Q: What does r²SCAN+rVV10 give for the (111) surface of antiperovskite Ni₃InN (NSP calculation)?
A: The surface energy is 1.84 J/m2.

Task: estimate the VASP (PBEsol, Makov-Payne) result for Al₁₂Ga₃₆N₄₈:Sn at a strain of +1%.
Answer: (+/−) depth -0.749 eV and correlation energy U 1.57 eV

Q: What does our DFT code (r²SCAN) give for ZnTe grown at 700 °C with anion share 0.5, incorporating 1% CdTe and 10^17.5 arsenic atoms per cm³?
A: The log10 of the holes per cm³ is 17.75 and the supersaturation is -0.819 eV.

Task: estimate the r²SCAN+rVV10, averaged at 300 K result for double perovskite Cs₂NaBiCl₆.
Answer: mean hole mass 2.81 mₑ

Task: estimate the DFT-r2SCAN result for cubic Laves phase ZrNi₂.
Answer: net moment 0.00 μB/atom

Q: What does r²SCAN+rVV10 give for rhombohedral Cs₂AgSbF₆ in R3m, rhombohedral?
A: The theoretical band gap is 2.71 eV.

Task: estimate the r²SCAN+rVV10 result for zinc-blende Ge₀.₅Si₀.₅ in F4̄3m, cubic.
Answer: energy of formation 0.01 eV/atom

Q: What does DFT-r2SCAN give for ZrGeSi in Cmcm?
A: The net moment is 0.00 μB/atom.

Q: What does r²SCAN+rVV10 give for cubic Tl₂SnCl₆ in Fm3̄m, cubic?
A: The mean electron mass is 0.45 m_e.

Q: What does DFT-r2SCAN give for orthorhombic KAg₂Cu₃S₃ in Cmcm, orthorhombic?
A: The density is 5.13 g/cm³, the energy above competing phases is 46 meV/atom and the cohesive energy is 3.42 eV/atom.

Task: estimate the DFT-r2SCAN result for orthorhombic PtRhF₅ in Imma, orthorhombic.
Answer: net moment 0.00 μB/atom

Task: estimate the r²SCAN-D4 result for CH₂ClI.
Answer: lattice energy 50.2 kJ/mol

Q: What does DFT-r2SCAN give for CsVB2O6 in Pmn21?
A: The energy of formation is -2.54 eV/atom.

Task: estimate the DFT-r2SCAN result for the (001) surface of tetragonal ScFe₂Si₂ in I4/mmm, tetragonal (remark: on (001), nearest to Sc and Si).
Answer: barrier to splitting adsorbed NH3 in r2SCAN 0.71 eV, transition-state energy for splitting NH3 in r2SCAN -0.39 eV and energy of NH3's fragments side by side in r2SCAN -1.10 eV

Q: What does NEVPT2 give for calcite-type ScBO₃?
A: The energy of Cr³⁺'s ⁴T2 band is 1.92 eV and the energy of Cr³⁺'s ⁴T1(F) band is 2.92 eV.

Task: estimate the r²SCAN+rVV10 result for the (101) surface of LaAuSb2 in P4/nmm.
Answer: surface energy 0.89 J/m2

Task: estimate the r²SCAN+rVV10 result for the (101) surface of tetragonal Zn₂SnS₄ in I4̄2m, tetragonal.
Answer: ionization energy 6.60 eV

Q: What does r²SCAN+rVV10 give for orthorhombic SrAl₂Se₄ in Cccm, orthorhombic?
A: The net moment is 0.00 μB/atom.

Task: estimate the DFT-PBE result for tetragonal Cs₂Cu₉Te₂Se₅ in I4mm, tetragonal.
Answer: theoretical band gap 0.00 eV

Task: estimate the r²SCAN+rVV10 result for the (011) surface of orthorhombic Zn₂NBr in Pna2₁, orthorhombic.
Answer: surface energy 0.78 J/m2

Q: What does DD-r²SCANH with spin-orbit coupling give for tetragonal BaLa₂O₂F₄ in P4/nmm, tetragonal?
A: The excess of the least direct gap over the band gap by DD-r2SCANH is 0.22 eV.

Q: What does VASP (mBJ) give for InAs (ε = −2%)?
A: The radiative coefficient B is 0.407 10⁻¹⁰ cm³/s, the log10 of the direct hole Auger coefficient Cp is -27.44 cm⁶/s and the height of the lowest X or L valley is 0.951 eV.

Task: estimate the r²SCAN+rVV10 result for the (101) surface of tetragonal CsTaN₂ in I4̄2d, tetragonal (remark: may be polar).
Answer: surface energy 1.51 J/m2

Task: estimate the r²SCAN+rVV10 result for cubic AcP in Fm3̄m, cubic.
Answer: net moment 0.00 μB/atom

Q: What does r²SCAN+rVV10 give for monoclinic Tl(BF₄)F₂ in P2₁, monoclinic?
A: The volume is 12.3 Å³/atom.

Task: estimate the r²SCAN+rVV10 result for trigonal LiMgCl₃ in P3̄1m, trigonal.
Answer: energy of formation -2.11 eV/atom

Q: What does BEEF-vdW give for cubic ordered Mg₀.₂₅Cd₀.₇₅S in P4̄3m, cubic?
A: The density is 3.42 g/cm³.

Q: What does DFT-r2SCAN give for monoclinic Rb₂Sn₂O₃ in C2/m, monoclinic?
A: The energy of formation is -1.57 eV/atom.

Task: estimate the PBE surface energies in the Wulff construction result for ZrN (B1) at N richness 0.2.
Answer: share of {100} facets 100 %

Q: What does rev-vdW-DF2 give for Cu2HfBr6 in C2/m?
A: The energy of formation is -0.90 eV/atom.

Task: estimate the VASP (HSE06, coarse mesh) result for InSb (ε = −1.5%).
Answer: log10 of the direct electron Auger coefficient Cn -26.29 cm⁶/s, log10 of the direct hole Auger coefficient Cp -26.08 cm⁶/s and height of the lowest X or L valley 0.627 eV

Q: What does VASP (mBJ) give for a GaP region 0.95 µm thick with a doping level of 1 × 10¹⁵ cm⁻³ (remark: an upper limit)?
A: The log10 of the tunnelling current at breakdown is -20 A/cm².